DFT results

Task: estimate the TPSS result for Bi_{Sn} (7-fold site) in Ru₃Sn₇ (No. 229) (site fraction 1/28).
Answer: computed gap between filled and empty levels 0.000 eV